Computed values

Within LAK on r²SCAN geometries, an O atom (of a hydroxyl; neighbours Zn at 2.07 Å (which has 4 O), In at 2.27 Å (6 O), In at 2.37 Å (6 O); H at 0.970 Å; 0.97 Å from the defect) at interstitial H (charge +1; as a hydroxyl; nearest metals Zn at 2.4 Å, In at 2.7 Å, In at 2.7 Å, In at 2.8 Å and Zn at 2.9 Å) in amorphous oxide with a metal composition of In:Ga:Zn = 2:1:2 (remark: such values missed their lab check; a learned potential made the glass) is found to have a ¹⁷O quadrupolar coupling constant C_Q of -6.30 MHz and an EFG asymmetry parameter η of 0.37. SnSSe on ZrSe2 with the Se plane at the interface (Se-Sn-S upward), sliding from AbC AcB to AbC BaC stacking (stacking listed bottom to top, anions in uppercase, layers strained to a common in-plane lattice constant) was studied in r²SCAN+rVV10 (remark: not checked against measurements), where its in-plane lattice constant equals 3.763 Å, its equibiaxial strain in the ZrSe2 layer equals -0.76 %, its in-plane strain of the SnSSe layer (Se-Sn-S from the bottom), biaxial equals 0.70 %, its absolute electrostatic potential step across an isolated SnSSe layer on this lattice equals 0.301 V, its electrostatic potential step change (top − bottom, in vacuum) equals -106.0 mV and its magnitude of ΔP_2D/2 on switching (out-of-plane dipole per unit area) equals 0.469 pC/m. Within HSE06 on r²SCAN geometries, an O atom (bonded to 2 Ga and 1 Zn; 3.23 Å from the defect) at interstitial H (charge -1; as a hydroxyl; nearest metals Zn at 2.5 Å, Ga at 2.6 Å, Ga at 2.6 Å, Zn at 2.7 Å and Zn at 2.9 Å) in amorphous oxide of Ga and Zn in the atomic ratio 1:1 (remark: such values missed their lab check; a learned potential made the glass; metals trap two of the electrons) is found to have a ¹⁷O quadrupolar coupling constant C_Q of 4.35 MHz. A pair made of a substitutional Be impurity at the Si site and F in an interstitial position (Be_Si–F_i) in 4H-carborundum (4H polytype, charge 0, spin 1/2, on the hexagonal site of Si, about Cs symmetry, nucleus: C with 4 Si at 1.88 to 1.89 Å, 2.84 Å from the atom with the most spin) was studied in r²SCAN on HSE06 geometries (remark: in a test radical the isotropic part was over 25% off the all-electron value), where its ¹³C Fermi contact term a equals 25.9 MHz and its ¹³C anisotropic hyperfine parameter b (A∥ = a + 2b) equals 6.27 MHz. the elementary step Hf(HBr)(NH)Br* → Hf(NH)Br* + HBr* on HfN(100) with mixed Hf/N termination was studied in RPBE//rev-vdW-DF2 (remark: freeing the products takes more than this barrier; a reactant or product has no intact minimum; further bonds break past the saddle), where its forward activation barrier from the adsorbed reactant equals 0.07 eV. One triplet O2 molecule in amorphous Y2Si2O7 network (solute at rest in its lowest-energy site in one amorphous cell, centred 2.59 Å from the nearest atom of the solute-free host, minimum solute–host separation r(O–O) = 2.69 Å) was studied in r²SCAN+rVV10 (remark: a learned potential made the glass; the search can miss sites where the gas takes an electron or reacts), where its harmonic wavenumber ν̃ of the highest-frequency guest mode in a rigid glass matrix equals 1600 1/cm, its 2nd highest harmonic frequency of the guest (host atoms fixed) equals 200 1/cm, its 3rd highest harmonic frequency of the guest (host atoms fixed) equals 150 1/cm, its 4th highest harmonic frequency of the guest (host atoms fixed) equals 150 1/cm, its 5th highest harmonic frequency of the guest (host atoms fixed) equals 140 1/cm and its 6th highest harmonic frequency of the guest (host atoms fixed) equals 80 1/cm. aqueous Ge-Si scission with HF2⁻ as the etching species (GeH2F-SiH3 cluster for SiGe) (plus 3 explicit H2O, etchant conc. 1 M, proceeding associatively) was studied in r²SCAN-D4/SMD//B3LYP-D4 (remark: this method missed its lab check), where its G(reactant complex) − G(separated reactants) at 25 °C equals 12.7 kJ mol⁻¹, its G(first intermediate, adduct) − G(separated reactants) at 25 °C equals 14.3 kJ mol⁻¹, its Gibbs free energy change at 25 °C from the separated reactants to the second intermediate, with the bond broken and a new group bonded to the central atom equals 145.2 kJ mol⁻¹ and its product-complex free energy at 25 °C, referenced to the free reactants equals -14.2 kJ mol⁻¹. Within r²SCAN+rVV10, a two-dimensional GeSe monolayer with the SnS-type lattice (at +4% biaxial strain, in a form that is relaxed from a start with the two planes slid opposite ways, and the metals close together between the chalcogens, on the polar form's lattice) (remark: not checked against measurements) is found to have an E − E_polar of -42.29 meV per 4-atom cell. A pair made of a substitutional Hf impurity at the Si site and a substitutional Zr impurity at the Si site (HfSi–ZrSi) in low quartz (silicon(IV) oxide) (charge -1, spin 1/2, about C1 symmetry, nucleus: Zr with 4 O at 1.97 to 2.00 Å, part of the defect and with the most spin) was studied in r²SCAN on HSE06 geometries (remark: not checked against measurements; a lower, rearranged state exists; the sign means little, as η is near 1), where its quadrupolar coupling constant of ⁹¹Zr equals 55.8 MHz. Within r2SCAN, the oxygen vacancy (V_O) with adjacent aluminum-for-hafnium substitution (2 Al for 2 Hf) near the interface of amorphous InGaZnO4 with amorphous HfO2 (5.7 Å from interface 1 on the amorphous HfO2 side) (remark: one site in one model; one charge is only metastable; the glass itself may hold the carrier; the defect moves or rebonds away from this site; the same calculation in HSE06 missed its lab check) is found to have a Fermi level above the amorphous InGaZnO4 VBM at which charge states +1 and 0 have equal formation energy of 0.01 eV. Within PBEsol on r²SCAN geometries, a substitutional Mn impurity at the Ta site (MnTa) in tantalum(III) nitride (P-6m2, no. 187) (remark: not checked against measurements) is found to have a dissolution energy of Mn with elemental bulk Mn and Ta as reference states of 2.29 eV. The reaction Hf-N + HCl → Hf-Cl + H-N of one molecule with one Hf-N bond in amorphous Hf2Si2O5N2 network (one reaction site chosen for its low-lying saddle point, scissile bond 2.12 Å, target Hf with a first shell of 3 O and 2 N, leaving N with 1 Si and 2 Hf at 99° and 135° to the scissile bond) was studied in transition-state theory on r²SCAN+rVV10 (remark: not checked against measurements; a learned potential made the glass; the search is unsure in glasses with a metal; the attacked bond doesn't fully break; no tunnelling or back reaction), where its log10 of the first-order rate constant in s⁻¹ at 400 °C for a molecule adjacent to the bond equals 9.8, its log10 of the reaction rate per bond in s⁻¹ at 400 °C, in equilibrium with the gas at 1 bar equals 0.1, its log10 of the first-order rate constant in s⁻¹ at 900 °C for a molecule adjacent to the bond equals 11.0 and its log10 of the reaction rate per bond in s⁻¹ at 900 °C, in equilibrium with the gas at 1 bar equals 2.4. V on Al's site in α-Al2O3 (R-3c) (charge +2, no free-carrier scattering, 1e20 defects/cm³, averaged over directions) was studied in HSE06 (partly with r²SCAN force constants) + T-matrix and Boltzmann transport (remark: the same calculation in r2SCAN missed its lab check on dopants that give free carriers; the defect's scattering is probably a little low), where its κ_L (300 K, defect IFC perturbation only) equals 32.6 W/(m·K). N on O's site next to Si on Y's site in cubic Y2O3 (Ia-3) (charge +2, C1 symmetry, local vibrational mode: the 3rd highest of 5, mainly a stretch of O-Si) was studied in r2SCAN (remark: its lab check passed, but had no case like this), where its vibrational frequency in the harmonic approximation equals 796 1/cm, its harmonic wavenumber for ²⁸Si → ³⁰Si isotopic substitution at the Si atom of the defect equals 788 1/cm and its harmonic vibrational frequency with ¹⁸O substituted for ¹⁶O at an O site 1.68 Å from the defect Si atom equals 774 1/cm. Within rev-vdW-DF2, SiHBr3* → SiHBr2* + Br* on Si-terminated HfSi(210) (b < c < a) (remark: this method missed its lab check; the barrier may be too low, as DFT didn't follow the whole path; it probably has a faster way to split) is found to have a forward activation barrier from the adsorbed reactant of 0.05 eV and a transition-state energy relative to the gas-phase reactant of -2.01 eV. A surface Al atom (bonded to 3 N, and to Cl of the adsorbate; 1.7 Å below the adsorbate-free surface's top heavy atom) beside intact adsorbed HCl on F/AlN(0001) at θ = 0.75 F per surface Al (at a coverage of 1.00/nm²) was studied in r²SCAN ΔSCF on r²SCAN+rVV10 geometries (remark: its lab check passed, but had no case like this; the slab has an unscreened polarization field; at best metastable, as a reacted form is lower; a bond of the surface opens), where its final-state relaxation term in BE(Al 2p3/2) − BE(substrate Al 2p3/2) equals 0.15 eV. A Ga atom (bonded to 4 O; 2.47 Å from the defect) at an O vacancy with one H 2.9 Å away (charge -1; as H on metal; the missing O was bonded to 3 In; the metals nearest to the vacant site are In at 1.9 Å, In at 1.9 Å, In at 2.0 Å, Zn at 2.9 Å and Ga at 3.5 Å) in amorphous InGaZnO4 (cooled at 3 K/ps) was studied in r2SCAN (remark: such values missed their lab check; a learned potential made the glass; metals trap two of the electrons, and in HSE06 such forms are almost never as stable as charge +1; includes a lasting rearrangement of the glass), where its NQCC C_Q for Ga-71 equals 27.0 MHz and its EFG asymmetry parameter η equals 0.32. an intermediate in the oxidative addition reaction RhCl(CO)2 + GeH4 → RhH(GeH3)Cl(CO)2 in the gas phase (singlet state, old and new bonds both present) was studied in r²SCAN-D4//ωB97X-D3(BJ) (remark: not checked against measurements), where its enthalpy relative to the separated reactants at 298 K equals -70.1 kJ mol⁻¹. Within ωB97M-V/SMD//B3LYP-D4, the aqueous cleavage of the Si-Ge bond of Si(OH)-Ge at a corner of a ten-atom cage cut from silicon and capped with H, as on a (111) face, with Si elsewhere (a cluster model of SiGe) by HF (plus 3 explicit H2O, etchant conc. 1 M, proceeding associatively) (remark: this method missed its lab check; in ωB97M-V/SMD it lies below a neighboring minimum, so is no barrier from that side) is found to have a Gibbs free energy of TS3 (H transfer) relative to the separated reactants at 25 °C of 51.3 kJ mol⁻¹. the reaction CH3OH* → CH3O* + H* on Ru(10-15) precovered with 1.8 (Cp) per nm² (1.69 nm² cell) was studied in harmonic transition-state theory on r²SCAN+rVV10//rev-vdW-DF2 (remark: the same calculation in rev-vdW-DF2 missed its lab check on clean surfaces' barriers; any barrier to entering the layer is left out), where its log10 γ (reaction probability per gas-phase collision with the surface, no blocking by the layer, 300 °C) equals -0.1. magnesium difluoride (P42/mnm, no. 136) (rutile structure, uniaxial tensile stress along [100]) was studied in PBEsol (remark: the same calculation in r2SCAN missed its lab check), where its ideal strength in tension (first peak of the true stress vs. strain curve) equals 15.1 GPa. AlH(CH3)2* → AlH(CH3)* + CH3* on Al-terminated RuAl(100) with 11.2 CO nm⁻² preadsorbed (periodic surface cell of 1.07 square nanometres) was studied in harmonic transition-state theory on rev-vdW-DF2 (remark: this method missed its lab check on clean surfaces' barriers; the layer rearranges into a higher form than its reference, and a lower one may exist; the barrier may be too low, as DFT didn't follow the whole path), where its log10 γ (reaction probability per gas-phase collision with the surface, no blocking by the layer, 300 °C) equals -20.7. Within HSE06 ΔSCF on r²SCAN+rVV10 geometries, an N atom (bonded to 2 C and Ti, and to Zr of the surface; N-C 1.47 Å, N-Ti 2.00 Å, N-surface Zr 2.44 Å) of intact adsorbed Ti(NMe2)4 on ZrO2(-111) (monoclinic, hydroxylated, bridging OH at 4.5 nm⁻²) (at a coverage of 0.75/nm²) (remark: not checked against measurements; a bond of the surface opens) is found to have a shift in nitrogen 1s binding energy from that of nitrogen bonded to 2 C and Ti in gaseous tetrakis(dimethylamino)titanium of 0.07 eV. Be-Zr co-doped wurtzite GaN with 25% Be and 25% Zr on the cation sites (single-domain, fully relaxed Ga24Be12Zr12N48 supercell, one special quasi-random structure) was studied in PBEsol (remark: not checked against measurements), where its elastic stiffness C11 equals 253 GPa, its elastic stiffness C12 equals 131 GPa, its elastic stiffness C13 equals 115 GPa, its elastic stiffness C33 equals 246 GPa and its elastic stiffness C44 equals 80 GPa.